Computed values

[LDA] CdS in P-6m2: relative energy vs. the wurtzite polymorph = 290.0 meV atom⁻¹